| formula | space group | case | functional | remark | result | measured |
|---|---|---|---|---|---|---|
| Cs3GaF6 | R-3 | - | DFT (r2SCAN) | - | enthalpy of formation -3.04 eV atom⁻¹ | - |
| KAlSeS | C2 | - | DFT (r2SCAN) | - | computed band gap 3.63 eV | - |
| Sr2Au3Ga | Pmm2 | neutral Au vacancy (next to 1 Au and 2 Ga), 24-atom cell | mBEEF | - | density of states within about 0.4 eV of the Fermi energy 0.498 states/eV per atom | - |
| KInTe₂(100) surface | I4/mcm | 17.1-Å-thick slab | HISS+SOC | - | computed band gap 2.09 eV | - |
| Hg7ZnSe3Te5 | Cm | neutral Hg vacancy (site 4 of 7), 48-atom cell, from the pure elements | r2SCAN+SOC | doubtful: it includes the strain energy of another functional's geometry | formation energy E_f 1.49 eV | - |
| CoMg4 | Pm-3m | - | rVV10 | - | enthalpy of formation 0.30 eV atom⁻¹ | - |
| Ti₈Ir₂Ga(110) surface | C2/m | 8.2-Å-thick slab | r2SCAN+D3(BJ)+SOC | - | electron work function 3.45 eV | - |
| AuAl | Pnma | - | OFR2 | doubtful: it includes the strain energy of another functional's geometry | enthalpy of formation -0.41 eV atom⁻¹ | AuAl (phase not stated): formation enthalpy = -18.5 kcal/mol (298 K) |
| La₈Ge₅Sb | I4̄ | neutral antisite Sb on the Ge sublattice (site 2 of 2), supercell size: 28 atoms | DFT (LDA) | - | density of states within about 0.4 eV of the Fermi energy 0.648 states/eV per atom | - |
| In5Ge | Cmmm | (100) surface, 10.6 Å film | hybrid DFT (HSE06) | - | computed band gap 0.00 eV | - |
| CsPSSe₂(110) surface | Immm | 5.7-Å-thick slab | DFT (LDA) | - | ionization potential (IP) 4.96 eV | - |
| AlIn₅P₂As₃Sb | Pm | - | PET-OMAD-S (machine-learned potential) | - | enthalpy of formation -0.20 eV atom⁻¹ | - |
| TaMnNi₁₄ | P4/mmm | neutral Ni vacancy (site 2 of 5), supercell size: 32 atoms | DFT (PBEsol) | - | density of states within about 0.4 eV of the Fermi energy 1.338 states/eV per atom; near-E_F spin polarization -26.64 %; net magnetic moment of the simulation cell (spin only) 14.75 μB; highest spin moment of any atom 2.937 μB | - |
| Cu₂CdSiS₂Te₂ | Fmm2 | - | hybrid DFT (HSE06) | - | computed max. energy gap near E_F 1.188 eV; computed HOMO-LUMO gap 1.188 eV | - |
| Zr₂Sn₃Se₁₀ | C2/m | free-standing 2D crystal, 1 monolayer | PET-OMat-S+D3(BJ) (machine-learned potential) | - | cleaving energy 0.38 J/m^2 | - |
| Ca2AlBiO6 | P21/c | (010) surface, 5.6 Å film | r2SCAN+D3(BJ)-ATM | - | ionization potential (IP) 5.35 eV | - |
| MgPbSnSe₃ | P3m1 | - | PET-OMAD-S (machine-learned potential) | - | wavenumber of the lowest-lying optical phonon at the Brillouin zone centre (negative if imaginary) 53.13 cm⁻¹ | - |
| AlSb(101) surface | P4₂/mnm | 11.3-Å-thick slab | DFT (PBEsol) | - | computed smallest direct gap 1.228 eV | bulk AlSb (F-43m): smallest direct gap = 2.22 eV (300 K, optical) |
| bcc Cr(311) surface | - | 3.8-Å-thick slab | DFT (PBEsol) | doubtful | nearest-neighbor distance averaged over all atoms 2.067 Å; film thickness (nucleus to nucleus) 2.810 Å; minimum distance between any two atoms 2.015 Å | - |
| SrHI | - | Se substitutional on I in a sheet, 1 in every 8 substituted | hybrid DFT (HSE06) | - | lattice parameter a 4.253 Å; vertical distance between the top and bottom atoms 5.849 Å; mean distance between the dopant and its 8 nearest neighbours 3.159 Å; relative change in area per atom -0.312 % | - |
| Ba₂ZnAl₇ | P4̄m2 | neutral native Al interstitial, supercell size: 40 atoms | r2SCAN+SOC | - | density of states within about 0.4 eV of the Fermi energy 0.272 states/eV per atom | - |
| ScCoCuSn | F-43m | neutral Sc vacancy, 32-atom cell | DFT (r2SCAN) | - | density of states within about 0.4 eV of the Fermi energy 0.746 states/eV per atom | - |
| SrB₂PtO₆ | R3̄ | Co substitutional on B, 1 in every 8 substituted | TASK | - | net magnetic moment of the simulation cell (spin only) 3.998 μB; highest spin moment of any atom 2.985 μB | - |
| HfNb₃Mo₂N₆ | P3m1 | - | PET-OMAD-S (machine-learned potential) | - | VRH shear modulus G 152.4 GPa; aggregate Young's modulus Y (VRH) 391.2 GPa; c11 488.0 GPa; c12 202.5 GPa; c13 205.0 GPa; c33 504.0 GPa | - |